Simulation summary

Within PET-OMat-S (machine-learned potential), Ag2PbSeTe2 (space group Cmc21) is found to have a shear modulus (Hill average) of 7.27 GPa, a Young's modulus (Hill average) of 20.44 GPa, a Poisson's ratio (Hill average) of 0.405, a longitudinal speed of sound in a polycrystal of 2.709 km/s, a transverse speed of sound in a polycrystal of 1.080 km/s and an elastic Debye temperature of 112.9 K. Within MACE-MPA-0 (machine-learned potential), Hf2CCd (space group R3m) is found to have a shear modulus (Hill average) of 59.58 GPa, a Young's modulus (Hill average) of 151.4 GPa, an elastic constant C11 of 220.7 GPa, an elastic constant C12 of 88.16 GPa, an elastic constant C13 of 54.24 GPa and an elastic constant C33 of 171.2 GPa. Within MACE-MPA-0+D3(BJ) (machine-learned potential), RbLiMgS2 (space group I-4m2) is found to have a shear modulus (Hill average) of 16.61 GPa, a Young's modulus (Hill average) of 40.86 GPa, an elastic constant C11 of 64.58 GPa, an elastic constant C12 of 5.78 GPa, an elastic constant C13 of 11.67 GPa and an elastic constant C33 of 42.29 GPa. Within PET-OMat-S (machine-learned potential), BeCdZn2S4 (space group I-42m) is found to have a shear modulus (Hill average) of 33.70 GPa, a Young's modulus (Hill average) of 87.03 GPa, an elastic constant C11 of 102.3 GPa, an elastic constant C12 of 56.55 GPa, an elastic constant C13 of 54.47 GPa and an elastic constant C33 of 91.52 GPa. Within PET-OMAD-S (machine-learned potential), HgCd2S2Se (space group I-4m2) is found to have a shear modulus (Hill average) of 13.65 GPa, a Young's modulus (Hill average) of 37.86 GPa, an elastic constant C11 of 81.32 GPa, an elastic constant C12 of 35.35 GPa, an elastic constant C13 of 50.50 GPa and an elastic constant C33 of 64.35 GPa. Ti6NbAlC4 (space group P-6m2) was studied in PET-MAD-S 1.6 (machine-learned potential), where its shear modulus (Hill average) equals 50.71 GPa, its Young's modulus (Hill average) equals 137.8 GPa, its elastic constant C11 equals 249.6 GPa, its elastic constant C12 equals 167.1 GPa, its elastic constant C13 equals 84.32 GPa and its elastic constant C33 equals 298.5 GPa. Within MACE-MPA-0 (machine-learned potential), Hg2Pd3 (space group C2/m) is found to have a shear modulus (Hill average) of 29.18 GPa, a Young's modulus (Hill average) of 80.60 GPa, a Poisson's ratio (Hill average) of 0.381, a longitudinal speed of sound in a polycrystal of 3.340 km/s, a transverse speed of sound in a polycrystal of 1.464 km/s and an elastic Debye temperature of 189.3 K. Within PBEsol, K2CdZnF6 (space group Fm-3m) is found to have a shear modulus (Hill average) of 26.11 GPa, a Young's modulus (Hill average) of 69.72 GPa, an elastic constant C11 of 127.0 GPa, an elastic constant C12 of 42.37 GPa and an elastic constant C44 of 18.70 GPa. Within PET-OMat-S (machine-learned potential), NaAlI4 (sodium aluminum iodide) (space group I-4) is found to have a shear modulus (Hill average) of 1.72 GPa, a Young's modulus (Hill average) of 4.35 GPa, an elastic constant C11 of 5.42 GPa, an elastic constant C12 of 0.55 GPa, an elastic constant C13 of 2.87 GPa and an elastic constant C33 of 4.47 GPa. TlCu2InCl6 (space group R-3) was studied in PBEsol, where its shear modulus (Hill average) equals 5.14 GPa, its Young's modulus (Hill average) equals 14.32 GPa, its elastic constant C11 equals 37.82 GPa, its elastic constant C12 equals 19.67 GPa and its elastic constant C13 equals 19.60 GPa. Na2PbI4 (space group Cmmm) was studied in PET-OMat-S (machine-learned potential), where its shear modulus (Hill average) equals 6.01 GPa, its Young's modulus (Hill average) equals 14.80 GPa, its Poisson's ratio (Hill average) equals 0.231, its longitudinal speed of sound in a polycrystal equals 1.969 km/s, its transverse speed of sound in a polycrystal equals 1.164 km/s and its elastic Debye temperature equals 111.6 K. Within MACE-MPA-0 (machine-learned potential), CsAg2CeCl6 (space group R3) is found to have a shear modulus (Hill average) of 3.24 GPa, a Young's modulus (Hill average) of 9.19 GPa, an elastic constant C11 of 26.09 GPa, an elastic constant C12 of 17.48 GPa, an elastic constant C13 of 15.96 GPa and an elastic constant C33 of 23.35 GPa. K4Rb2Au4BrCl (space group I-4m2) was studied in PET-OMat-S (machine-learned potential), where its shear modulus (Hill average) equals 7.21 GPa, its Young's modulus (Hill average) equals 18.50 GPa, its highest zone-centre vibration of the computed cell equals 132.5 cm⁻¹, its energy of mixing from Rb6Au4BrCl and K6Au4BrCl in the I4/mmm structure equals 1.641 meV/atom, its Poisson's ratio (Hill average) equals 0.283 and its longitudinal speed of sound in a polycrystal equals 2.164 km/s. Mg3Ta2NbN6 (space group C2/m) was studied in PET-OMat-S (machine-learned potential), where its shear modulus (Hill average) equals 131.3 GPa, its Young's modulus (Hill average) equals 324.9 GPa, its highest zone-centre vibration of the computed cell equals 647.3 cm⁻¹, its energy of mixing from MgTaN2 and MgNbN2 in the R-3m structure equals -6.343 meV/atom, its Poisson's ratio (Hill average) equals 0.237 and its longitudinal speed of sound in a polycrystal equals 6.913 km/s. Within PBEsol, CsAg3Br4 (space group Pm-3m) is found to have a shear modulus (Hill average) of 8.81 GPa, a Young's modulus (Hill average) of 24.12 GPa, a highest zone-centre vibration of the computed cell of 209.2 cm⁻¹, a Poisson's ratio (Hill average) of 0.369, a longitudinal speed of sound in a polycrystal of 2.759 km/s and a transverse speed of sound in a polycrystal of 1.256 km/s. Within LDA, AuAgF6 (space group P312) is found to have a shear modulus (Hill average) of 15.74 GPa, a Young's modulus (Hill average) of 43.29 GPa, an elastic constant C11 of 62.40 GPa, an elastic constant C12 of 44.59 GPa and an elastic constant C13 of 61.19 GPa. SbInSe3 (space group P21/m) was studied in PBEsol, where its shear modulus (Hill average) equals 18.22 GPa, its Young's modulus (Hill average) equals 45.69 GPa, its Poisson's ratio (Hill average) equals 0.254, its longitudinal speed of sound in a polycrystal equals 3.060 km/s and its transverse speed of sound in a polycrystal equals 1.758 km/s. BaSrZnB2O6 (space group Cm) was studied in MACE-MPA-0 (machine-learned potential), where its shear modulus (Hill average) equals 35.00 GPa, its Young's modulus (Hill average) equals 89.51 GPa, its Poisson's ratio (Hill average) equals 0.279, its longitudinal speed of sound in a polycrystal equals 4.891 km/s, its transverse speed of sound in a polycrystal equals 2.709 km/s and its elastic Debye temperature equals 383.0 K. ScPd2Si2 (space group I4/mmm) was studied in SevenNet-l3i5 (machine-learned potential), where its shear modulus (Hill average) equals 28.89 GPa, its Young's modulus (Hill average) equals 80.98 GPa, its elastic constant C11 equals 148.8 GPa, its elastic constant C12 equals 123.3 GPa, its elastic constant C13 equals 122.8 GPa and its elastic constant C33 equals 219.2 GPa. Ge2Sn2Si3C (space group Amm2) was studied in HSE06, where its shear modulus (Hill average) equals 56.24 GPa, its Young's modulus (Hill average) equals 137.3 GPa, its highest zone-centre vibration of the computed cell equals 561.3 cm⁻¹, its Poisson's ratio (Hill average) equals 0.221, its Vickers hardness (empirical estimate) equals 8.492 GPa and its longitudinal speed of sound in a polycrystal equals 5.811 km/s. Na4PdPtSe4 (space group Cm) was studied in SevenNet-0 (machine-learned potential), where its shear modulus (Hill average) equals 10.57 GPa, its Young's modulus (Hill average) equals 28.39 GPa, its highest zone-centre vibration of the computed cell equals 199.0 cm⁻¹, its Poisson's ratio (Hill average) equals 0.343, its longitudinal speed of sound in a polycrystal equals 2.957 km/s and its transverse speed of sound in a polycrystal equals 1.446 km/s. Within PET-OMAD-S (machine-learned potential), Sc6AlN7 (space group Immm) is found to have a shear modulus (Hill average) of 160.4 GPa, a Young's modulus (Hill average) of 379.9 GPa, a Poisson's ratio (Hill average) of 0.184, a longitudinal speed of sound in a polycrystal of 9.761 km/s, a transverse speed of sound in a polycrystal of 6.071 km/s and an elastic Debye temperature of 902.4 K. Within Stillinger-Weber (force field), Hg5S4Te (space group R3m) is found to have a shear modulus (Hill average) of 20.13 GPa, a Young's modulus (Hill average) of 54.47 GPa, an elastic constant C11 of 88.18 GPa, an elastic constant C12 of 49.45 GPa, an elastic constant C13 of 46.17 GPa and an elastic constant C33 of 96.61 GPa. Within PBEsol, RbKTl2BrCl3 (space group Pm) is found to have a shear modulus (Hill average) of 8.05 GPa, a Young's modulus (Hill average) of 21.21 GPa, a highest zone-centre vibration of the computed cell of 145.6 cm⁻¹, an energy of mixing from RbKTl2Cl4 and RbKTl2Br4 in the P2/m structure of 1.560 meV/atom, a Poisson's ratio (Hill average) of 0.317 and a longitudinal speed of sound in a polycrystal of 2.591 km/s.